Computed values

1. Sr2Ru2As2N in C2/m, Sb substituting for As, 1 in 8: r2SCAN+SOC density of states within about 0.4 eV of the Fermi energy 0.479 states/eV per atom
2. Mo$_{3}$TaSe$_{8}$ in Pmm2: r2SCAN meta-GGA density of states within about 0.4 eV of the Fermi energy 0.292 states/eV per atom
3. Ga$_{2}$InTi$_{5}$ in I4/mcm, neutral point defect In$_{\mathrm{Ti}}$ (14-fold site), 32-atom supercell: optPBE-vdW density of states within about 0.4 eV of the Fermi energy 1.204 states/eV per atom
4. Pt$_{4}$LaCa in F-43m, point defect Pd$_{\mathrm{Pt}}$, site fraction 1/16: DFT (PBEsol) density of states within about 0.4 eV of the Fermi energy 0.580 states/eV per atom